MgY2SnN4 (#121) by PET-OMat-S (machine-learned potential) -> B0 104 GPa
Zr2O (#136) by r2SCAN -> product of resistivity and electron mean free path along the c direction 14.33 10⁻¹⁶ Ω m²